r2SCAN run on AgGaO(SeO4) (C2/c) finished: Se 4p orbital occupancy per atom = 1.4, DOS-weighted average of E − E_VBM over occupied Se 4p states = -7.40 eV, O 2p orbital occupancy per atom = 4.9, DOS-weighted average of E − E_VBM over occupied O 2p states = -4.04 eV
r2SCAN run on Pd5Sb (C2/m) finished: real permittivity ε′ at 633 nm = -8.6, ε″(633 nm) = 18